Si-Si cleavage by F⁻(aq) in SiGe modeled as the Si(GeH3)(SiH3)(OH)-SiH3 cluster, plus 3 explicit H2O, etchant conc. 1 M, proceeding associatively / r²SCAN-D4/SMD//B3LYP-D4 (remark: this method missed its lab check) / activation free energy at 25 °C (largest rise from the reactants or any earlier minimum) 69.3 kJ/mol / log10 of the per-bond transition state theory rate in s⁻¹ at 25 °C in 1 M etchant 0.7
free-standing TiO2 in the rutile structure (P42/mnm, (001) slab, thickness = 12 cation layers), pristine surface / one-shot HSE06 on r²SCAN+rVV10 orbitals and geometries (remark: not checked against measurements; these methods wrongly put other TiO2 phases below rutile) / relative energy with respect to the bulk rutile phase (P42/mnm) 291.4 meV per cation
gaseous BMe(AsH3), name: (arsine)(methyl)boron / ωB97M-V//ωB97X-D3(BJ) (remark: not checked against measurements; a ground state's spin is unsure; the ion is at best metastable) / adiabatic EA 0.00 eV
boron nitride (BN) [F-43m, #216], point defect P_B, 1 × 10²⁰ cm⁻³ defects in the +1 charge state, 1 unpaired electron each, excluding scattering by free carriers / HSE06 (partly with r²SCAN force constants) + T-matrix and Boltzmann transport (remark: the same calculation in r2SCAN missed its lab check on dopants that give free carriers; the defect's scattering is probably a little low; leaves out scattering by the defect's spin or reorientation) / phonon thermal conductivity at 200 K 997 W/mK / phonon thermal conductivity at 400 K 384 W/mK / phonon thermal conductivity at 600 K 300 W/mK